Simulation summary

gas-phase reaction HfCp2Me2 + NH3 → HfCp2Me(NH2) + CH4 by ωB97M-V//PBE0-D3(BJ) (remark: not checked against measurements; the barrier from the reactants' complex may be much higher) => ΔH^‡ at 298 K for one step, referenced to isolated reactants 81.1 kJ/mol, single-step activation free energy from separated reactants at 298 K and 1 bar 129 kJ/mol, single-step activation free energy from separated reactants at 500 K and 1 bar 161 kJ/mol, single-step activation free energy from separated reactants at 700 K and 1 bar 193 kJ/mol
TiC (space group Fm-3m), Co migration by the vacancy mechanism, on Ti's site, paired with a vacancy of Ti by PBEsol on r²SCAN geometries (remark: not checked against measurements; an upper bound; a lower path may be missing; activation energies built on it missed their lab check) => migration energy for three-dimensional diffusion 5.86 eV, highest saddle-point energy for solute jumps, relative to the most stable solute–vacancy pair 4.19 eV
α-Al2O3 (space group R-3c), C on O's site next to interstitial H, charge 0, spin 1/2, about C1 symmetry, nucleus: O with 4 Al at 1.87 to 1.99 Å, 2.7 Å from the atom with the most spin by HSE06 => principal component of A(¹⁷O) with the smallest absolute value -16.3 MHz, principal component of A(¹⁷O) with the second-largest magnitude -16.3 MHz, ¹⁷O principal hyperfine coupling constant (largest in magnitude) -35.5 MHz, A_iso^core(¹⁷O) 4.80 MHz
pseudomorphic Au on clean W-terminated WC(0001), 2 ML by r²SCAN+rVV10 => E_vac − EF 4.93 eV, d_min(first layer–W_sub) 2.79 angstrom, Bader charge q per atom, first atomic layer -0.32 e, magnitude of the Hirshfeld spin population N↑ − N↓ per atom in the top layer 0.00 Bohr magnetons, top-layer d-band centroid relative to the Fermi energy -3.89 eV
Ge-doped polar orthorhombic Hf0.5Zr0.5O2 (Pca2₁) with Ge on 6.25% of cation sites, (001)-oriented film at +1% biaxial strain, single Hf15Zr15Ge2O64 special quasirandom structure by PBEsol (remark: not checked against measurements) => lattice parameter a 5.320 angstrom, b 5.064 angstrom, lattice constant c 5.016 angstrom
baddeleyite-type hafnia, hafnium-site arsenic, net magnetization 0 μB (q = +1), 1 μB (q = 0) by DD-r²SCAN (remark: one charge is never the lowest (negative U); the host also self-traps holes; such values missed their lab check) => Eem for hole capture at q = 0 (vertical, if radiative) 1.04 eV, vertical optical ionization energy, hole to the valence band, initial charge state +1 5.62 eV
Cl at the Σ13 (320) symmetric tilt grain boundary about [001] in fcc Cu, Γ = 1/0.69 atoms/nm² by PBEsol (remark: only its sign in r2SCAN was checked against measurements) => effect of solute on work of separation, per solute atom, Rice-Wang (positive = cohesion-enhancing, negative = embrittling), ground-state solute site on either fracture surface -3.03 eV
wurtzite AlN with Lu on 8.33% of the cation sites, (0001) film at -3% biaxial strain, one quasi-random Al44Lu4N48 cell by LDA (remark: the same calculation in r2SCAN+rVV10 missed its lab check) => thickness coupling coefficient kt² 3.9 %
wurtzite GaN with Ca on 25% of the cation sites and Ta on 12.5% of the cation sites, stress-free, one quasi-random Ga30Ca12Ta6N48 cell by r²SCAN+rVV10 => volume per cation site 26.33 Å^3, c/a ratio 1.611, mean internal coordinate u 0.3838
a-SiO2 with a surface OH coverage of 4.1 per nm², reaction O-H* + HfCl4 → O-HfCl3* + HCl at a full inhibitor layer of butylphosphonic acid (bound by BuPO3H2 + OH* → PC4H10O3* + H2O; 3.4 per nm²), supercell area 1.45 nm², p_gas = 10 Pa by transition-state theory on optB88-vdW//r²SCAN+rVV10 (remark: not checked against measurements; an unconfirmed saddle; one patch of a glass that a learned potential made; the separated products may be too high; the slab has a lower form; with estimated vibrations) => common logarithm of the net per-site reaction rate in s⁻¹ at 150 °C, competition from other reactions ignored -15.5, common logarithm of the net per-site reaction rate in s⁻¹ at 250 °C, competition from other reactions ignored -10.2, common logarithm of the net per-site reaction rate in s⁻¹ at 350 °C, competition from other reactions ignored -6.6
a-In–Ga–Zn–O with cation ratio In:Ga:Zn = 3:1:2, O atom (bonded to 2 In and 1 Ga; 3.05 Å from the defect) at an O vacancy (charge +2; the missing O was bonded to 2 In and 2 Zn; nearest metals Zn at 2.1 Å, In at 2.4 Å, In at 2.5 Å, Zn at 2.5 Å and In at 3.2 Å) by LAK on r²SCAN geometries (remark: such values missed their lab check; a learned potential made the glass) => ¹⁷O quadrupole coupling constant (C_Q) 4.11 MHz
Ru(0001), with a quarter layer of O in hcp hollows (2×2), F atom (in F3S; bonded to S; one of 3 alike) of reacted SF4 (split into F3S (on Ru) and F (on Ru)), coverage 0.99 per nm² by r²SCAN ΔSCF on r²SCAN+rVV10 geometries (remark: its lab check passed, but had no case like this; other products may be lower) => fluorine 1s electron binding energy below the Fermi level after calibration against a single experimental peak 686.09 eV
anatase (titanium dioxide), arsenic in an interstitial position, under the most favourable growth conditions for the dopant, Δμ_As = 0 eV relative to the elemental phase by r²SCAN with HSE06 band edges (remark: a lower state may be missing; not checked against measurements) => formation energy at the VBM for charge state +3 -5.67 eV
interstitial-type H defect near the boundary of non-crystalline Al2O3 on non-crystalline InGaZnO4, z = 5.2 Å into a-Al2O3 (z = 0 at interface 2), nearest bonded atoms 1 O at q = +1 and 1 Al at q = -1 by HSE06 (remark: one site in one model; this method missed its lab check) => defect effective U parameter centered on charge state 0 -3.65 eV
CHCHCHC adsorbed on Al/Ir-terminated IrAl(110) by rev-vdW-DF2 => net charge of the adsorbed species by Bader analysis -1.08 e, adsorption-induced work function change at a coverage of one adsorbate per 1.02 nm² -0.55 eV, highest harmonic wavenumber of the adsorbate 3073 cm-1
Mo(110) + (2×1)-O(3-fold hollow) at θ = 1/2, tetrakis(dimethylamido)hafnium adsorbed, 1.12 nm² of surface per supercell by r²SCAN+rVV10 (remark: the adsorbed molecule has a nearly broken bond) => dipole moment change per cell upon adsorption (positive end outward = positive) 0.89 e Å, work function change ΔΦ on adsorption -1.44 eV, vibrational zero-point term in the adsorption energy 0.17 eV, adsorption entropy ΔS_ads at 250 °C and 1 bar, harmonic approximation -307 J/(mol K)